Calculated properties

GeSiO4 (space group P-421m)
functional: HSE06@PBE
calculated energy gap: 4.55 eV

rhombohedral F4 Na1 Sc1 (space group R-3m), uniaxial strain ε = +2.4% along [0001]
functional: GW (G0W0 from PBE)
calculated energy gap: 10.45 eV

α-germanium telluride (space group R3m), (0001) biaxial strain, ε = +1.5%
functional: DFT-PBE
calculated energy gap: 0.65 eV
measured: unstrained GeTe (R3m): optical gap = 0.8 eV (crystalline, approximate absorption edge, probably Burstein-shifted above the true gap)

hexagonal carbon dioxide (space group P6222), under 9 GPa
functional: GW (G0W0 from PBE)
calculated energy gap: 9.52 eV